First-principles data

r²SCAN+SOC predicts that HfTiRh₆ in P4/mmm has a near-Fermi-level density of states (DOS, window half-width ≈ 0.2 eV) of 0.858 states/eV per atom.
DFT-HSE06 predicts that AuGaSn in F4̄3m has a near-Fermi-level density of states (DOS, window half-width ≈ 0.2 eV) of 0.287 states/eV per atom and a ⟨v_F⟩ of 12.50 10⁵ m/s.
OFR2 predicts that Au4SnSiBi4 in Pm (-0.75% biaxial strain in the (001) plane) has a near-Fermi-level density of states (DOS, window half-width ≈ 0.2 eV) of 0.466 states/eV per atom.
r²SCAN+SOC gives YTaGe in P4/nmm (on the lattice of YZrGe) a near-Fermi-level density of states (DOS, window half-width ≈ 0.2 eV) of 0.929 states/eV per atom.
DFT-r2SCAN predicts that Ca₂IrPt₃ in R3̄m has a near-Fermi-level density of states (DOS, window half-width ≈ 0.2 eV) of 0.377 states/eV per atom.
LAK predicts that Ni₃SnN in Pm3̄m has a near-Fermi-level density of states (DOS, window half-width ≈ 0.2 eV) of 0.622 states/eV per atom.
SOGGA gives Nb₂TiC₃ in Immm a near-Fermi-level density of states (DOS, window half-width ≈ 0.2 eV) of 0.324 states/eV per atom.
OFR2 gives ZrTiTa₂Mo₆ in Amm2 (-1.5% biaxial strain parallel to (001), zero out-of-plane strain) a near-Fermi-level density of states (DOS, window half-width ≈ 0.2 eV) of 0.830 states/eV per atom.
DFT (LDA) predicts that lonsdaleite-type elemental tin ((0001) in-plane biaxial strain of -0.5%) has a near-Fermi-level density of states (DOS, window half-width ≈ 0.2 eV) of 0.066 states/eV per atom.
DFT-PBEsol gives Pd₃InCu₂ in P3̄m1 a near-Fermi-level density of states (DOS, window half-width ≈ 0.2 eV) of 0.536 states/eV per atom, a modulus of rigidity (Hill average) of 46.09 GPa, a Hill Young's modulus E_H of 125.7 GPa, a c11 of 199.6 GPa, a c12 of 109.2 GPa and a c13 of 129.9 GPa.
TM gives CrMn2Pt in P4/mmm (remark: doubtful) a near-Fermi-level density of states (DOS, window half-width ≈ 0.2 eV) of 0.481 states/eV per atom, a ⟨v_F⟩ of 3.978 10⁵ m/s, a degree of spin polarisation around E_F of -60.01 % and a maximum atom-resolved spin moment of 3.261 μB.
DFT-r2SCAN predicts that V3MoRu2 in P4/mmm has a near-Fermi-level density of states (DOS, window half-width ≈ 0.2 eV) of 0.905 states/eV per atom, an intraband plasma frequency ω_p (isotropic average) of 4.041 eV, an in-plane Drude plasma frequency of 4.217 eV, a c-axis Drude plasma frequency of 3.665 eV, a ⟨ρλ⟩ (orientational average) of 10.73 10⁻¹⁶ Ω m² and an ab-plane ρ × λ of 9.617 10⁻¹⁶ Ω m².
DFT-HSE06 gives TiTa₂Mo₅ in I4/mmm (remark: doubtful: the average over energy may be far from the value at the Fermi level itself, and can even change the other way) a near-Fermi-level density of states (DOS, window half-width ≈ 0.2 eV) of 0.714 states/eV per atom.
DFT-HSE06 predicts that Hf₂MoIn in P4/mmm (P = 2 GPa) has a near-Fermi-level density of states (DOS, window half-width ≈ 0.2 eV) of 0.378 states/eV per atom and a ⟨v_F⟩ of 5.231 10⁵ m/s.
DFT-PBEsol predicts that Sc₂Cu₂C in R3̄m has a near-Fermi-level density of states (DOS, window half-width ≈ 0.2 eV) of 0.413 states/eV per atom, a modulus of rigidity (Hill average) of 37.27 GPa, a Hill Young's modulus E_H of 99.89 GPa, a c11 of 156.3 GPa, a c12 of 74.05 GPa and a c13 of 83.87 GPa.
DFT-PBEsol predicts that Al2B3N4Sb in Imm2 has a near-Fermi-level density of states (DOS, window half-width ≈ 0.2 eV) of 0.139 states/eV per atom.
BEEF-vdW predicts that AgCoSe₂ in I4̄2d has a near-Fermi-level density of states (DOS, window half-width ≈ 0.2 eV) of 0.968 states/eV per atom and a maximum atom-resolved spin moment of 1.807 μB.
DFT-PBEsol predicts that Nb₂Ga in I4/mmm has a near-Fermi-level density of states (DOS, window half-width ≈ 0.2 eV) of 0.974 states/eV per atom and a ⟨v_F⟩ of 2.923 10⁵ m/s.
DFT-HSE06 predicts that In3GaN2Sb2 in C2/m has a near-Fermi-level density of states (DOS, window half-width ≈ 0.2 eV) of 0.173 states/eV per atom.
mBEEF gives Mn₂CoZn in P4mm ((100) in-plane biaxial strain of -0.75%) a near-Fermi-level density of states (DOS, window half-width ≈ 0.2 eV) of 0.807 states/eV per atom, a ⟨v_F⟩ of 2.534 10⁵ m/s, a degree of spin polarisation around E_F of -54.51 % and a maximum atom-resolved spin moment of 3.927 μB.
HSE03+SOC gives TiTaNi₂Al₄ in Pmm2 a near-Fermi-level density of states (DOS, window half-width ≈ 0.2 eV) of 0.456 states/eV per atom.
DFT-PBEsol predicts that MgTaCu2 in P4/mmm (on the lattice of MgTaRu2) has a near-Fermi-level density of states (DOS, window half-width ≈ 0.2 eV) of 0.550 states/eV per atom and a ⟨v_F⟩ of 4.564 10⁵ m/s.
DFT-PBEsol gives AgNi₂Sn in P4/mmm a near-Fermi-level density of states (DOS, window half-width ≈ 0.2 eV) of 0.659 states/eV per atom, a ⟨v_F⟩ of 3.619 10⁵ m/s, a modulus of rigidity (Hill average) of 45.32 GPa, a Hill Young's modulus E_H of 124.0 GPa, a c11 of 236.4 GPa and a c12 of 86.67 GPa.
DFT-PBEsol gives Rh₅Cd in P4/mmm (ε_[110] = -1.2%, uniaxial) a near-Fermi-level density of states (DOS, window half-width ≈ 0.2 eV) of 1.266 states/eV per atom, a strain energy E_s of 1.670 meV atom⁻¹ and a longitudinal stress in uniaxial tension (+) or compression (−) of -3.128 GPa.
LAK predicts that LaV₂Si₂C in P4/mmm has a near-Fermi-level density of states (DOS, window half-width ≈ 0.2 eV) of 0.574 states/eV per atom.
AM05 predicts that LaMgNi2Ga2 in P-3m1 (at 6 GPa) has a near-Fermi-level density of states (DOS, window half-width ≈ 0.2 eV) of 0.590 states/eV per atom.
SOGGA11 predicts that MoRu in P4/nmm has a near-Fermi-level density of states (DOS, window half-width ≈ 0.2 eV) of 0.980 states/eV per atom and a ⟨v_F⟩ of 3.754 10⁵ m/s.
DFT-PBEsol gives Ti2AlN in R3m a near-Fermi-level density of states (DOS, window half-width ≈ 0.2 eV) of 0.464 states/eV per atom, a ⟨v_F⟩ of 3.513 10⁵ m/s, an intraband plasma frequency ω_p (isotropic average) of 3.719 eV, an in-plane Drude plasma frequency of 4.095 eV, a c-axis Drude plasma frequency of 2.823 eV and a ⟨ρλ⟩ (orientational average) of 14.33 10⁻¹⁶ Ω m².
WC gives LiCu₃ in Pm3̄m (+2.4% [110]/[001] shear strain) a near-Fermi-level density of states (DOS, window half-width ≈ 0.2 eV) of 0.345 states/eV per atom.
r²SCAN+SOC predicts that Ga₄N₃P in P3m1 has a near-Fermi-level density of states (DOS, window half-width ≈ 0.2 eV) of 0.045 states/eV per atom.
Experiment gives unstrained Fe3Al (Fm-3m) an ordered moment of 1.46 μB (for Fe, Fe II site, average). r²SCAN+SOC predicts that Fe₃Al (triiron aluminide) in Fm3̄m ((001) in-plane biaxial strain of +2%) has a near-Fermi-level density of states (DOS, window half-width ≈ 0.2 eV) of 0.585 states/eV per atom, a maximum atom-resolved spin moment of 2.584 μB and a highest atom-resolved orbital moment m_L in absolute value of 0.048 μB.
DFT (LDA) gives Mo2GaC MAX phase in P63/mmc a near-Fermi-level density of states (DOS, window half-width ≈ 0.2 eV) of 0.543 states/eV per atom.